trifluoroacetylacetone (enol) adsorbed on Si(100)-(2×1), with one H on each dimer atom, coverage 0.85 per nm², reacted: C5H6O2F3 (with H from the surface, on Si), 1 O-H bond opened and 1 O-H bond formed by RPBE-D3//r2SCAN+rVV10 (remark: not checked against measurements; other products may be lower) => reactive adsorption energy E$_{ads}$ vs. gas-phase adsorbate (more negative = stronger binding) -1.03 eV
α-quartz SiO$_{2}$(0001) (9.7 geminal silanols per nm²) with adsorbed CF$_{2}$, coverage 0.70 per nm², reacted: CHOF2 (with OH from the surface, on Si) by HSE06-D3//r2SCAN+rVV10 (remark: the same calculation in r2SCAN+rVV10 missed its lab check; other products may be lower) => reactive adsorption energy E$_{ads}$ vs. gas-phase adsorbate (more negative = stronger binding) -1.31 eV